Calculated properties

PBE predicts that Nb2Co3Pb (space group P63/mmc) has a total magnetic moment per atom of 0.00 μB per atom.
PBEsol gives Fe3CoPt2 (space group P2/m) (-2.4% (010) biaxial strain) a length of lattice vector a of 4.289 Å, a unit-cell parameter b of 2.777 Å, a c-axis lattice parameter of 6.244 Å, a D_calc of 13.87 g/cm3, an average nearest-neighbour interatomic distance of 2.443 Å and a shortest center-to-vertex distance in the Pt coordination polyhedron of 2.559 Å.
r2SCAN gives ordered GaAs0.2Sb0.8 (space group I-4) (remark: doubtful: two programs disagree under PBEsol) a D_calc of 5.496 g/cm3.
r2SCAN-L gives Fe2Ir4GaAl (space group P4/mmm) a formation enthalpy of -0.41 eV atom⁻¹.
optB88-vdW predicts that IrB2 (space group Pmmn) (at 20 GPa) has a calculated E_gap of 0.00 eV.
PET-OMAD-S (machine-learned potential) gives RbPbBi (space group P63mc) (+2% (11-20) biaxial strain) a V/N of 42.4 Å^3/atom.
r2SCAN predicts that Cr2Co3 (space group I4/mmm) (under 5 GPa pressure) (remark: doubtful) has a degree of spin polarisation around E_F of -12.15 % and a largest on-site spin moment of 1.482 Bohr magnetons.
optB86b-vdW predicts that PdO2F (space group C2221) has a N(E) within ~0.2 eV of E_F of 0.486 states/eV per atom.